Calculated properties

When orthorhombic aluminum antimonide (space group Pnnm) is calculated with r2SCAN+rVV10, the density ρ is 4.14 g/cm3 and the cohesive energy is 3.33 eV per atom. Experiment gives AlSb (cubic, F-43m) a density of 4.26 g/cm³ (298 K). Experiment gives AlSb (zincblende, F-43m) a cohesive energy of 165 kcal/mol, or 3.58 eV per atom.

We ran r2SCAN on Cu2Si2As3P (space group Cmm2) and found that its density ρ is 4.69 g/cm3, its energy relative to competing phases is 19 meV per atom, its cohesive energy is 3.75 eV per atom and its density of states at the Fermi energy is 0.32 per eV per atom.

When InS (space group R3m) is calculated with r2SCAN+rVV10, the shear modulus is 18 GPa and the elastic modulus is 45 GPa.

We ran r2SCAN on cubic Ti5Tl12O16 (space group I23) and found that its ΔE_f is -1.78 eV per atom.

We ran AMSET without the carriers' screening of phonons (r2SCAN's bands fitted to HSE06's, with spin-orbit coupling) on monoclinic BeHg2Te3 (space group Cc) (temperature: 900, bands: hse06, carriers: electrons, doping: 19) and found that its relative contribution of polar optical phonons to electron scattering in the pure crystal at 900 K is 94 %, its electron POP scattering rate at 900 K (undoped crystal) is 89.8 per ps, its electron conductivity σ_n at 900 K (10¹⁹ electrons/cm³, AMSET) is 170 S/cm and its AMSET-predicted Seebeck coefficient α at 900 K for 10¹⁹ cm⁻³ electron doping is -177 μV/K.

When trigonal Al9Mn2C5N (space group P3m1) is calculated with r2SCAN, the ΔE_f is -0.25 eV per atom.

We ran r2SCAN+rVV10 on the (001) orthorhombic PtTe8 surface (space group Fmmm) and found that its surface energy per unit area is 0.23 J/m^2.

We ran r2SCAN on monoclinic Nb3Ga11MgO24 (space group Cm) and found that its shear modulus is 76 GPa and its elastic modulus is 198 GPa.

We ran r2SCAN's bands fitted to HSE06's (with spin-orbit coupling) on cubic K3SbSe3 (space group P213) (temperature: 600, bands: hse06, doping: 21) and found that its HSE06+SOC band gap of the bands used (negative for band overlap) is 2.99 eV.

We ran the bands' velocities (r2SCAN, with PBEsol's spin-orbit correction) on TaNbGeSi3 (space group P4mm) (spin-orbit: if heavy) and found that its plasma frequency (r2SCAN, with any SOC correction) is 5.46 eV.

We ran r2SCAN+rVV10 on RhPS (space group P1) and found that its density ρ is 6.11 g/cm3 and its cohesive energy is 5.02 eV per atom. When RhPS (pyrite type) is measured, the density is 6.14 g/cm³ (298 K, X-ray density).

We ran the RPA on the rivals' mixture (on r2SCAN's orbitals) on orthorhombic La2HPO2 (space group Cmcm) and found that its ΔE_RPA relative to the competing phase mixture is -7 meV per atom.

We ran r2SCAN on Y4O4S3 (space group Amm2) and found that its net magnetization is 0.00 Bohr magnetons per atom.

When tetragonal SnCo2Ti2Te (space group I-42d) is calculated with r2SCAN+rVV10, the ΔE_f is -0.57 eV per atom.

When LuScH2O2 (space group P-4m2) is calculated with r2SCAN, the electronic contribution to the dielectric constant from r2SCAN is 4.98.

We ran HSE06 on monoclinic NbDy2NaO6 (space group P21/c) (remark: 4f levels left out) and found that its computed direct gap E_g^dir is 5.34 eV.

We ran Boltzmann equation in r2SCAN on Mg2InPN4 (space group Pmn21) and found that its relative coherence contribution to the lattice thermal conductivity at 300 K (BTE, r2SCAN) is 0.58 %, its ratio of the largest to the smallest principal lattice thermal conductivity at 300 K calculated with r2SCAN is 1.3, its κ_lat along the lowest-conductivity axis (T = 300 K, r²SCAN) is 25.15 W/mK, its mean phonon Γ/ω (r2SCAN, 300 K) is 0.6 % and its directionally averaged lattice thermal conductivity κ_L at 300 K from the r2SCAN phonon BTE is 30.69 W/mK.

When tetragonal AlBe2LiS4 (space group I-42m) is calculated with r2SCAN, the average volume per atom is 16.7 Å^3/atom.

We ran r2SCAN on Zn8(NH2)8ClF7 (space group P1) and found that its electronic contribution to the dielectric constant from r2SCAN is 2.33.

We ran r2SCAN+rVV10 on orthorhombic GaInSe3 (space group Cmc21) and found that its shear modulus is 18 GPa and its elastic modulus is 46 GPa.

We ran r2SCAN+rVV10, for the best-conducting or the mean polarisation on monoclinic Bi2Mg2Na (space group C2/m) (wavelength: 633, thickness: 10) and found that its energy of the lowest-lying plasmon mode for the most conducting or the mean polarization is 2.45 eV and its photon energy for an interband contribution of 1 to the imaginary permittivity (light polarized along the best-conducting direction or polarization-averaged) is 2.19 eV.

We ran r2SCAN+rVV10 on tetragonal Mn5Cd4SbTe8 (space group I-4m2) and found that its ΔE_f is -0.43 eV per atom.

We ran r2SCAN, for the best-conducting or the mean polarisation on monoclinic Zr15MgLi4N20 (space group Pm) and found that its energy of the lowest-lying plasmon mode for the most conducting or the mean polarization is 1.90 eV.

We ran r2SCAN+rVV10 on the (011) orthorhombic Ga6LiSi surface (space group Cmce) and found that its surface energy per unit area is 1.07 J/m^2.

When rhombohedral Al2MgSiO6 (space group R3) is calculated with r2SCAN, the density ρ is 3.95 g/cm3, the energy relative to competing phases is 112 meV per atom and the cohesive energy is 6.14 eV per atom.

We ran Boltzmann equation in r2SCAN+U on monoclinic Ni4VO8PF2 (space group P21/c) (temperature: 300) and found that its average frequency-normalised phonon broadening at 300 K at the r2SCAN+U level is 2.3 % and its proportion of κ_lat carried by intermode tunnelling at 300 K calculated with r2SCAN+U is 25 %.

When NiCr2O7 (space group Pnma) is calculated with r2SCAN+U, the ΔE_f is -1.54 eV per atom.

We ran r2SCAN+U on orthorhombic V2SiO4 (space group Pmma) (remark: without scattering by spins) and found that its lattice thermal conductivity along the a axis at 300 K from the Boltzmann transport equation with r2SCAN+U is 26.37 W/mK, its lattice contribution to the thermal conductivity along b at 300 K (Peierls–Boltzmann equation, r2SCAN with a Hubbard U correction) is 23.86 W/mK, its lattice thermal conductivity along the c axis at 300 K (BTE, r2SCAN+U) is 23.76 W/mK, its phonon thermal conductivity κ_ph in the direction where it is highest, from the Boltzmann equation with r2SCAN+U at 300 K is 26.37 W/mK and its orientation-averaged κ_ph at 300 K with all elements monoisotopic (Boltzmann transport, r2SCAN with a Hubbard U correction) is 24.87 W/mK.

When the (2-1-11) trigonal Mo6V2Ti surface (space group P-31m) is calculated with r2SCAN, the surface energy per unit area is 2.85 J/m^2.

When α-manganese telluride (space group P63/mmc) (wavelength: 248) is calculated with HSE06 with independent particles, at long wavelengths, the HSE06 independent-particle refractive index in the long-wavelength limit is 3.18 and the static-limit birefringence Δn(0) at the HSE06 independent-particle level is 0.028. Experimentally, it has a refractive index of 3.26 (at 589 nm).

We ran anisotropic Eliashberg theory in r2SCAN on cubic Sc6Zr2C6NH (space group Fm-3m) (spin-orbit: if heavy) and found that its anisotropic Migdal–Eliashberg critical temperature T_c (r²SCAN, SOC-corrected where applicable) is 4.7 K.

When rhombohedral Fe5Mn3O12 (space group R-3) is calculated with r2SCAN+U, the shear modulus is 81 GPa and the elastic modulus is 211 GPa.